Simulation summary

## GeSc₂Te₄ (I-4m2), under 4 GPa pressure
LDA results
average volume per atom: 25.6 Å^3/atom